Simulation summary

Al7BN8 [#8], Re substituting for Al, alloy with ordered site occupancy, 4b crystallographic site with 4 adjacent nitrogen atoms, 1.90 Å away on average
functional: r2SCAN with HSE06 band edges
remark: spin-orbit coupling matters here, and is left out; less sure for a partly filled d or f shell; an unsure finite-size correction; the host's gap may be too narrow
transition level above valence band (+4/+3): 0.67 eV
transition level below conduction band (+4/+3): 4.41 eV
transition level above valence band (+3/+2): 1.51 eV
transition level below conduction band (+3/+2): 3.58 eV

non-crystalline In-Ga oxide of metal composition In:Ga = 1:1, O atom (bonded to 1 In and 2 Ga; to 3 Ga without the defect; 3.94 Å from the defect) at an O vacancy holding one H (charge -1; as H on metal; the missing O was bonded to 1 In and 2 Ga; nearest metals Ga at 1.7 Å, In at 2.0 Å, Ga at 3.0 Å, Ga at 3.5 Å and Ga at 3.5 Å)
functional: LAK on r2SCAN geometries
remark: such values missed their lab check; a learned potential made the glass; it may ionize in a larger cell; metals trap two of the electrons, and in HSE06 such forms are almost never as stable as charge +1; includes a lasting rearrangement of the glass
quadrupole coupling C_Q of ¹⁷O: 3.62 MHz

the reaction Al(C2H5)2F* → Al(C2H5)2* + F* on Al-terminated NiAl(100)
functional: r2SCAN+rVV10//rev-vdW-DF2
remark: the same calculation in rev-vdW-DF2 missed its lab check
activation barrier from the adsorbed reactant: 0.53 eV
energy of the transition state relative to the gas-phase reactant: -1.91 eV

germanium(IV) nitride [#176], β-Si3N4-type phase, tensile loading in the [10-10] direction, all other stresses zero
functional: r²SCAN
remark: past the peak, where the crystal may have given way
distance between the Ge-N neighbours that the load stretches most (at 23.1% tensile strain): 2.192 Å

Ti_5 on single-layer WS2, lowest total energy among the structures sampled, no cluster-surface reaction
functional: r2SCAN+rVV10
remark: this method missed its lab check; the intact adatom is only metastable; rests on an intact structure that is metastable against reacting with the surface
binding energy per atom against isolated adatoms (positive if bound): 1.32 eV
energy to detach one atom as an isolated adatom: 1.66 eV

hydrolysis of the Si–Ge bond in the SiGe cluster model Si(GeH3)(OH)2-GeH3 by H2O in aqueous solution, without additional explicit water molecules, etchant 1 mol L⁻¹, direct path (no adduct)
functional: LC-ωPBE-D3(BJ)/SMD//B3LYP-D4
remark: this method missed its lab check; ωB97M-V's barriers for Ge and SiGe are far above those from measured etch rates
Gibbs energy barrier at 25 °C (largest rise from the reactants or any minimum reached first): 143.0 kJ/mol
log10 of the Eyring rate per bond in s⁻¹ (25 °C, in pure water): -12.3

InGaZnO4 (amorphous), O atom (neighbours Ga at 2.01 Å (which has 5 O), Ga at 2.02 Å (6 O), In at 2.15 Å (6 O), Zn at 2.18 Å (4 O); 2.83 Å from the defect) at an O vacancy holding one H (charge 0; as H on metal; the missing O was bonded to 1 In, 1 Ga and 1 Zn; nearest metals Ga at 1.9 Å, Zn at 1.9 Å, In at 2.5 Å, Ga at 2.6 Å and In at 2.9 Å)
functional: r²SCAN
remark: a learned potential made the glass; it may ionize in a larger cell; this form is never the stable one in HSE06
net s spin on the atom (in its PAW sphere): 0.007 electrons
net p spin on the atom (in its PAW sphere): 0.052 electrons

a-SiO2 functionalized with OH at 4.1 groups/nm², Cl atom (in ClOP; bonded to P) of the adsorbed product of the step O-H* + O-POCl2* → (O)2POCl* + HCl (earlier: POCl3 binds at O-H and loses Cl as HCl), coverage = 0.69/nm2
functional: r2SCAN ΔSCF on r2SCAN+rVV10 geometries
remark: its lab check passed, but had no case like this; one small patch, and a learned potential made the glass; the surface is metastable, as it has a lower form; the product may have lower forms
core-level Cl 2p3/2 binding energy (from the vacuum level of the adsorbate-free surface, calibrated to one measured line): 206.63 eV

reaction Si2H6* → 2 SiH3* on Rh(211) precovered with 1.7 hfac per nm², 1.78 nm² cell, hfac: hexafluoroacetylacetonate
functional: optB88-vdW//rev-vdW-DF2
remark: not checked against measurements; an adsorbed state may be short-lived; only a state on top of the layer, and a chemisorbed one may have been missed; it may split as it lands; the layer has a lower arrangement that the search missed; the search may have missed a lower arrangement of the layer
reaction energy (each species adsorbed separately): -4.19 eV

ordered Hf0.5Zr0.5O2 [#7], complex of a vacancy on the O sublattice and a vacancy on the Zr sublattice, O position, neighbour shell 2 Hf + 1 Zr averaging 2.11 Å, spin moment 1 μB at q = +1, 0 μB at q = 0, metastable at q = 0
functional: HSE
remark: such barriers missed their lab check, and real ones can be far lower
classical capture barrier from the configuration-coordinate curves (electron capture at charge +1): 1.12 eV
Marcus capture barrier (electron capture at charge +1): 0.98 eV

SrF2(111), reaction Sr(acnac)2* → Sr vacancy + Sr(acnac)2(g) (acnac = 4-iminopent-2-en-2-olate) at a top Sr atom (originally bonded to 7 F), surface area of 1.29 nm² per cell
functional: rev-vdW-DF2//r2SCAN+rVV10
remark: not checked against measurements
desorption energy of the etch product: 4.39 eV

3C-SiC [F-43m], Cu on Si's site, 3C polytype, charge -2, spin 1/2, about C1 symmetry, nucleus: C with 3 Si at 1.81 to 1.84 Å and 1 Cu at 2.01 Å, 2.01 Å from the atom with the most spin
functional: HSE
isotropic ¹³C hyperfine coupling a: 38.2 MHz
axial ¹³C hyperfine coupling b (A∥ = a + 2b): 14.7 MHz
net spin on the atom (in its Voronoi cell): 0.149 electrons
net s spin on the atom (in its PAW sphere): 0.008 electrons
net p spin on the atom (in its PAW sphere): 0.078 electrons

α-quartz germanium oxide, complex of Al substituting for Ge and a H interstitial defect, charge +1, spin 1/2, about C1 symmetry, nucleus: Ge with 4 O at 1.73 to 1.75 Å, 4.02 Å from the atom with the most spin
functional: HSE
remark: HSE06, which gave the structure, may spread the hole too far; the isotropic part lacks core polarization
isotropic ⁷³Ge hyperfine coupling a: 3.81 MHz
axial ⁷³Ge hyperfine coupling b (A∥ = a + 2b): -0.15 MHz

SiH4* → SiH3* + H* on Co/Si-terminated CoSi(100) with 1.3 iPr-amd per nm², 1.56 nm² cell, iPr-amd: N,N'-diisopropylacetamidinate
functional: optB88-vdW//rev-vdW-DF2
remark: the same calculation in rev-vdW-DF2 missed its lab check on clean surfaces' barriers; the saddle has no imaginary mode on a rigid slab; the saddle is mainly another motion than the bond's breaking; the clean surface's value is doubtful; the clean surface's cell may differ in width
energy of the transition state less that on the clean surface, both relative to the gas: -0.12 eV

zinc-blende cadmium(II) telluride, Re substituting for Cd, net spin moment: 0 μB for charge +1, 1 μB for charge 0, metastable defect configuration for charge 0
functional: HISS
remark: a lower electronic state was found; from an extrapolated curve; such barriers missed their lab check, and real ones can be far lower
classical capture barrier from the configuration-coordinate curves (electron capture at charge +1): 0.04 eV

clean bixbyite Y2O3(111), reaction Y* + 3 HCl(g) + THF(g) → Y vacancy holding 3 H + YCl3(THF)(g) at a top Y atom (originally bonded to 5 O), surface area of 1.94 nm² per cell
functional: rev-vdW-DF2//r2SCAN+rVV10
remark: not checked against measurements
overall reaction energy per atom removed: -1.58 eV

Zn on Al's site near the interface of amorphous Al2O3 on amorphous InGa3Zn2O8, 0.2 Å into the amorphous InGa3Zn2O8 from interface 1, at a site bonded to 5 O
functional: HISS
remark: one site in one model; involves a charge at which the stack's own anions bond to each other; the same calculation in HSE06 missed its lab check
effective correlation energy U (charge 0): -0.74 eV

amorphous In-Ga-Zn oxide (In:Ga:Zn = 1:4:1), O atom (bonded to 2 In and 1 Ga at 1.83 to 2.15 Å), defect-free, quenched sample 8
functional: LAK on r2SCAN geometries
remark: such values missed their lab check; a learned potential made the glass
quadrupole coupling C_Q of ¹⁷O: 4.50 MHz

single interstitial Ni atom in a-La2Si2O7, q = +2, midgap Fermi level, mean over the most stable site in each supercell
functional: DD-PBE0 on r2SCAN geometries
remark: not checked against measurements; a learned potential made the glass; the glass settled further in some cells
solution energy (against a free Ni atom): -3.22 eV

antiparallel bilayer of H-WTe2 on PtS2 sliding from AbC AcA to AbC BaB stacking, stacking sequence read from the bottom up, capital letters denote anions, lattice-matched by strain
functional: HSE06-D3(BJ) on r2SCAN+rVV10 geometries
remark: not checked against measurements
change in the electrostatic potential step (vacuum above minus below): -180.7 mV
switchable 2D polarization (half the magnitude of the change in the vertical dipole per area): 0.800 pC/m

SiH3 on the (0001) surface of ruthenium precovered with 5.9 chlorine atoms per nm², in-plane cell area 1.02 nm²
functional: rev-vdW-DF2
shortest bond from adsorbate Si to surface Ru: 2.35 Å
shortest bond from adsorbate H to surface Ru: 1.70 Å
longest Si-H bond length within the adsorbate: 1.81 Å

clean RuAl(110) surface, ordered monolayer of the phosphonic acid C6H7O3P (R-PO(OH)2 → RPO3H* + ½ H2, R = phenyl), 3.99 molecules/nm², 2 per cell
functional: rev-vdW-DF2
remark: this kind of calculation missed its lab check; r2SCAN+rVV10's magnetism here may be an artefact; such changes were mostly too negative
change in work function on coating: -1.70 eV

aqueous SiF3-OSi(OH)3 + H3PO4 + H3O⁺ reaction (Si–O cleavage, SiO2 cluster model), explicit solvation by 3 extra waters, 1 molar etchant in preassociated form, associative channel
functional: B3LYP-D4/C-PCM
remark: this method missed its lab check
Gibbs energy rise at 25 °C (between the two points that set ωB97M-V's barrier): 48.0 kJ/mol

polar orthorhombic (Pca21) Hf0.75Zr0.25O2 with Al on 6.25% of the cation sites and compensating vacancies on 1.56% of the O sites, zero external stress, single Hf23Zr7Al2O63 SQS cell, concerted ferroelectric switching by O migration across the cation layers via Pbcm
functional: r2SCAN+rVV10
mean travel of the anions relative to the cations: 0.749 Å
effective charge of an anion over its travel: -2.02 e

Ti2AlC [P63/mmc], He trapped at a vacancy of Al, He next to 3 Ti, including the vacancy's formation, He taken from He gas, removed Al referred to the pure element
functional: PBEsol on rescaled r2SCAN geometries
remark: not checked against measurements
solution energy (without zero-point energy): 3.60 eV
solution energy (with zero-point energy from r2SCAN): 3.66 eV

hydrolytic cleavage in water of the silicon–fluorine bond on a halogen-etched silicon surface modeled as a Si(SiH3)3–F cluster, without additional explicit water molecules, etchant 1 mol L⁻¹, direct path (no adduct)
functional: ωB97M-V/SMD//B3LYP-D4
remark: this method missed its lab check
Gibbs energy barrier at 25 °C (largest rise from the reactants or any minimum reached first): 126.9 kJ/mol
log10 of the Eyring rate per bond in s⁻¹ (25 °C, in pure water): -9.4

the reaction Al(CH3CH(CH2)CH3)F2* → AlF2* + CH3CH(CH2)CH3* on Al-terminated D023-ZrAl3(110)
functional: harmonic transition-state theory on rev-vdW-DF2
remark: this method missed its lab check on barriers
log10 of the forward rate constant in s⁻¹ (200 °C): 6.7
log10 of the forward rate constant in s⁻¹ (300 °C): 7.8
log10 of the forward rate constant in s⁻¹ (400 °C): 8.6
log10 of the backward rate constant in s⁻¹ (300 °C, per site at unit coverages): 10.9
log10 of the reaction probability per collision from the gas (300 °C): 0.0

S-substituted polar orthorhombic HfO2 (Pca2_1) with S on 6.25% of the anion sites, fully relaxed Hf32O60S4 supercell, single-domain, x_1 along the long axis and x_3 along P, with P referenced to fluorite
functional: HSE
remark: not checked against measurements
piezoelectric constant e33: -1.65 C/m²
piezoelectric constant e31: -1.47 C/m²
piezoelectric constant e32: -1.69 C/m²
piezoelectric constant e15: -0.35 C/m²
piezoelectric constant e24: 0.43 C/m²

monoclinic HfO2 [P21/c], Al on Hf's site next to Ta on Hf's site, in its lowest form at each charge
functional: r²SCAN
remark: the supercell may bias an open shell's anisotropy; not checked against measurements
slope of the formation energy with tensile biaxial strain in the (001) plane (charge -1, Fermi level at the valence band top): 215 meV/%
slope of the formation energy with tensile strain under uniaxial stress along [100] (charge -1, Fermi level at the valence band top): -8 meV/%

Al2O3 on In0.5Ga0.5As(001) with cation termination, O atom (bonded to 3 Al at 1.77 to 1.80 Å; 2.3 Å from the defect's centre; 2.7 Å into the amorphous Al2O3 from the interface) at an O vacancy (charge 0; 1.7 Å into the amorphous Al2O3 from the interface) in a stack
functional: PBEsol ΔSCF on HSE06 geometries
remark: atoms' shifts narrowly missed their lab check; one small model of the interface; the alloy is an ordered stand-in; includes a wider rearrangement of the stack; its carriers may lie in a trap of the stack's own
core-level O 1s binding-energy shift (relative to the mean line inside the amorphous Al2O3 without the defect): 0.81 eV
initial-state part of the O 1s shift (relative to the mean line inside the amorphous Al2O3 without the defect): 0.86 eV
final-state (screening) part of the O 1s shift (relative to the mean line inside the amorphous Al2O3 without the defect): -0.05 eV

reaction Ti(N(CH3)2)4* → Ti(CH3NCH2)(N(CH3)2)3* + H* on Si-terminated C54-TiSi2(111) precovered with 5.5 I per nm², in-plane cell area 1.82 nm²
functional: RPBE//rev-vdW-DF2
remark: the barrier may be too high, as the path starts above the reactants' lowest state; the reactant is unbound in this method, so this means little
activation barrier from the adsorbed reactant: 1.00 eV

Ru2Al3 [#139], Ca impurity, chemical-potential range limited by precipitation of the pure elements or by vacancies forming spontaneously, without other compounds as competing phases
functional: RPBE on r2SCAN geometries
remark: the same calculation in r2SCAN missed its lab check
equilibrium activation energy of diffusion by Ru vacancies, from its most stable site (Ru-rich): 6.17 eV
equilibrium activation energy of diffusion by Ru vacancies, from its most stable site (Al-rich): 2.76 eV